Computed values

Crystal & System & Method & Remark & Peak restoring force on the HfF₃ group [eV/Å] & HfF₃ rise at max. force [angstrom] & Outgoing polar angle θ_out of HfF₃ at the point of escape [degrees] & Parallel kinetic energy E∥ of HfF₃ on clearing the surface [eV] & Internal kinetic energy of HfF₃ at the moment of escape [eV] & Slab kinetic energy as HfF₃ clears the surface [eV] \\
\hline
rearranged form of fluorinated monoclinic HfO2(-111), with F, then modified (O replaced by 2 F: 0.8 per nm²) & recoil ejection of HfF3 from the surface, individual trajectory after a 9.752 eV surface-normal kick toward the vacuum on HfF₃ as a whole, linked to the slab by 3 Hf–F bonds, its Hf located 1.07 Å below the uppermost atom, 1.31 nm² cell at 0 K & r²SCAN molecular dynamics & may be off, as the trajectory didn't conserve energy well & 3.32 & 0.86 & 7 & 0.05 & 0.03 & 0.38 \\